According to harmonic transition-state theory on optB88-vdW//rev-vdW-DF2, the reaction Rh(hfac)(CO)2* + O* → Rh(CF3C(O)CC(CF3)O)(CO)2* + OH* on Rh(211) precovered with 5.6 O per nm² (1.78 nm² cell, hfac: hexafluoroacetylacetonate) (remark: the same calculation in rev-vdW-DF2 missed its lab check on clean surfaces' barriers; the layer rearranges into a higher form than its reference, and a lower one may exist; may be too fast, as any rise to the separated fragments isn't counted) has a log10 of the forward rate constant in s⁻¹ (200 °C, per site at unit coverages) of -7.8, a log10 of the forward rate constant in s⁻¹ (300 °C, per site at unit coverages) of -4.1 and a log10 of the forward rate constant in s⁻¹ (400 °C, per site at unit coverages) of -1.5.

According to harmonic transition-state theory on r2SCAN+rVV10//rev-vdW-DF2, the reaction CH₃CHC* → CH₂CHC* + H* on Al-terminated D023-ZrAl₃(110) (remark: the same calculation in rev-vdW-DF2 missed its lab check on barriers) has a log10 of the forward rate constant in s⁻¹ (200 °C) of 1.1, a log10 of the forward rate constant in s⁻¹ (300 °C) of 3.1, a log10 of the forward rate constant in s⁻¹ (400 °C) of 4.6 and a log10 of the backward rate constant in s⁻¹ (300 °C, per site at unit coverages) of 3.7.

According to harmonic transition-state theory on optB88-vdW//rev-vdW-DF2, the reaction Ru(dmbd)(CO)3* → Ru(CH3C(CH2)C(CH2)CH2)(CO)3* + H* on Ru(10-15) (dmbd: 2,3-dimethylbutadiene) (remark: the same calculation in rev-vdW-DF2 missed its lab check on barriers; it probably has a faster way to split) has a log10 of the forward rate constant in s⁻¹ (200 °C) of 7.9, a log10 of the forward rate constant in s⁻¹ (300 °C) of 8.7, a log10 of the forward rate constant in s⁻¹ (400 °C) of 9.2 and a log10 of the backward rate constant in s⁻¹ (300 °C, per site at unit coverages) of 7.0.

At the harmonic transition-state theory on r2SCAN+rVV10//rev-vdW-DF2 level, the reaction SiH3N(CH3)2* → N(CH3)2* + SiH3* on Ru/Si-terminated CsCl-type RuSi(110) precovered with 6.2 CO per nm² (0.97 nm² cell) (remark: the same calculation in rev-vdW-DF2 missed its lab check on clean surfaces' barriers; the surface itself rearranges; an adsorbed state may be short-lived; no saddle was found on the path; may be too fast, as any rise to the separated fragments isn't counted) shows a log10 of the forward rate constant in s⁻¹ (200 °C) of 7.4, a log10 of the forward rate constant in s⁻¹ (300 °C) of 8.6 and a log10 of the forward rate constant in s⁻¹ (400 °C) of 9.4.

At the harmonic transition-state theory on RPBE//rev-vdW-DF2 level, the reaction Al(Me-amd)I* → Al(Me-amd)* + I* on Al/Cu-terminated θ-CuAl2(101) (Me-amd: N,N'-dimethylacetamidinate) shows a log10 of the forward rate constant in s⁻¹ (200 °C) of 13.0, a log10 of the forward rate constant in s⁻¹ (300 °C) of 13.1, a log10 of the forward rate constant in s⁻¹ (400 °C) of 13.1 and a log10 of the backward rate constant in s⁻¹ (300 °C, per site at unit coverages) of 12.5.

At the harmonic transition-state theory on RPBE//rev-vdW-DF2 level, the reaction Ru(acac)* → Ru* + acac* on Al/Ru-terminated RuAl(110) (acac: acetylacetonate) shows a log10 of the forward rate constant in s⁻¹ (200 °C) of 5.1, a log10 of the forward rate constant in s⁻¹ (300 °C) of 6.4, a log10 of the forward rate constant in s⁻¹ (400 °C) of 7.2 and a log10 of the backward rate constant in s⁻¹ (300 °C, per site at unit coverages) of 7.7.

According to harmonic transition-state theory on RPBE//rev-vdW-DF2, decomposition of adsorbed Mo(CO)6 to adsorbed Mo(CO)5 and adsorbed CO on Mo(321) with 10.8 preadsorbed H atoms per nm² (in-plane cell area 1.67 nm²) (remark: it may split as it lands; the saddle has no imaginary mode on a rigid slab; may be too fast, as any rise to the separated fragments isn't counted) has a log10 of the forward rate constant in s⁻¹ (200 °C) of 11.7, a log10 of the forward rate constant in s⁻¹ (300 °C) of 11.8 and a log10 of the forward rate constant in s⁻¹ (400 °C) of 11.9.

According to harmonic transition-state theory on rev-vdW-DF2, the reaction HfCpNCl* → HfNCl* + (Cp)* on Hf/N-terminated HfN(100) (remark: this method missed its lab check on barriers; the saddle has no imaginary mode on a rigid slab; close to its periodic image, so may depend on the cell's size; the barrier may be too low, as DFT didn't follow the whole path; DFT didn't follow the whole path) has a log10 of the forward rate constant in s⁻¹ (200 °C) of -2.3, a log10 of the forward rate constant in s⁻¹ (300 °C) of 0.4, a log10 of the forward rate constant in s⁻¹ (400 °C) of 2.3 and a log10 of the backward rate constant in s⁻¹ (300 °C, per site at unit coverages) of 3.8.

At the harmonic transition-state theory on RPBE//rev-vdW-DF2 level, the reaction MoH2Cp2* → MoH2(cyclo[CCHCHCHCH])(Cp)* + H* on Si-terminated tetragonal MoSi2(112) precovered with 19.4 Mo per nm² (1.65 nm² cell) (remark: an adsorbate's ring lies on the surface, and has nearly left its metal; an adsorbed state may be short-lived; may be too fast, as any rise to the separated fragments isn't counted) shows a log10 of the forward rate constant in s⁻¹ (200 °C) of 6.5, a log10 of the forward rate constant in s⁻¹ (300 °C) of 7.6 and a log10 of the forward rate constant in s⁻¹ (400 °C) of 8.3.

According to harmonic transition-state theory on r2SCAN+rVV10//rev-vdW-DF2, the elementary step BF₂* + * → BF* + F* on Ir(100) (remark: the same calculation in rev-vdW-DF2 missed its lab check on barriers) has a log10 of the forward rate constant in s⁻¹ (200 °C) of 4.9, a log10 of the forward rate constant in s⁻¹ (300 °C) of 6.2, a log10 of the forward rate constant in s⁻¹ (400 °C) of 7.0 and a log10 of the backward rate constant in s⁻¹ (300 °C, per site at unit coverages) of 7.1.

According to harmonic transition-state theory on optB88-vdW//rev-vdW-DF2, the reaction SiH3Cl* → SiH2Cl* + H* on Si-terminated C54-TiSi2(111) precovered with 3.9 (Cp) per nm² (1.82 nm² cell) (remark: the same calculation in rev-vdW-DF2 missed its lab check on clean surfaces' barriers; the layer has a lower arrangement that the search missed; the barrier may be too high, as the path starts above the reactants' lowest state; the path may rise further; only an estimate, as no saddle converged) has a log10 of the forward rate constant in s⁻¹ (200 °C) of -0.3, a log10 of the forward rate constant in s⁻¹ (300 °C) of 1.6, a log10 of the forward rate constant in s⁻¹ (400 °C) of 3.0 and a log10 of the reaction probability per collision from the gas (300 °C, if the layer doesn't block it) of -9.7.

At the harmonic transition-state theory on r2SCAN+rVV10//rev-vdW-DF2 level, the reaction ScCp2Cl* → Sc(cyclo[CCHCHCHCH])CpCl* + H* on Al/Sc-terminated Al3Sc(111) precovered with 6.9 Cl per nm² (2.03 nm² cell) (remark: the same calculation in rev-vdW-DF2 missed its lab check on clean surfaces' barriers; an adsorbed state may be short-lived; may be too fast, as any rise to the separated fragments isn't counted) shows a log10 of the forward rate constant in s⁻¹ (200 °C) of 2.1, a log10 of the forward rate constant in s⁻¹ (300 °C) of 3.8 and a log10 of the forward rate constant in s⁻¹ (400 °C) of 5.0.

According to harmonic transition-state theory on r2SCAN+rVV10//rev-vdW-DF2, the reaction Ni(iPr-dad)2* → Ni(CH3CH(CH3)NCHCHNC(CH3)CH3)(iPr-dad)* + H* on Al/Ni-terminated NiAl(110) precovered with 1.8 CH3CH(CH2)CH3 per nm² (1.64 nm² cell, iPr-dad: 1,4-diisopropyl-1,4-diazabutadiene) (remark: the same calculation in rev-vdW-DF2 missed its lab check on clean surfaces' barriers; may be too fast, as any rise to the separated fragments isn't counted) has a log10 of the forward rate constant in s⁻¹ (200 °C) of 5.3, a log10 of the forward rate constant in s⁻¹ (300 °C) of 6.6 and a log10 of the forward rate constant in s⁻¹ (400 °C) of 7.6.

According to harmonic transition-state theory on RPBE//rev-vdW-DF2, Co(CH₂CHCH₂)(CO)₃(ads) → Co(CH₂CHCH)(CO)₃(ads) + H(ads) on CoSi₂(111) (Si termination, Cl precoverage 8.1 nm⁻²) (1.49 nm² cell) (remark: the surface itself rearranges; the barrier may be too high, as the path starts above the reactants' lowest state; the layer rearranges into a higher form than its reference, and a lower one may exist; may be too fast, as any rise to the separated fragments isn't counted; the reactant is unbound in this method, so this means little) has a log10 of the forward rate constant in s⁻¹ (200 °C) of -21.0, a log10 of the forward rate constant in s⁻¹ (300 °C) of -15.2 and a log10 of the forward rate constant in s⁻¹ (400 °C) of -11.1.

At the harmonic transition-state theory on optB88-vdW//rev-vdW-DF2 level, SiHN(CH₃)₂(ads) → SiN(CH₃)₂(ads) + H(ads) on NiSi(010) (Ni/Si termination, b < a < c) (remark: the same calculation in rev-vdW-DF2 missed its lab check on barriers) shows a log10 of the forward rate constant in s⁻¹ (200 °C) of 7.0, a log10 of the forward rate constant in s⁻¹ (300 °C) of 8.5, a log10 of the forward rate constant in s⁻¹ (400 °C) of 9.5 and a log10 of the backward rate constant in s⁻¹ (300 °C, per site at unit coverages) of 8.2.

According to harmonic transition-state theory on rev-vdW-DF2, dissociation of adsorbed SiHF into SiF* and H* on Si-terminated Mo₅Si₃(110) (remark: this method missed its lab check on barriers; the barrier may be too low, as DFT didn't follow the whole path) has a log10 of the forward rate constant in s⁻¹ (200 °C) of 6.7, a log10 of the forward rate constant in s⁻¹ (300 °C) of 7.7, a log10 of the forward rate constant in s⁻¹ (400 °C) of 8.4 and a log10 of the backward rate constant in s⁻¹ (300 °C, per site at unit coverages) of 6.0.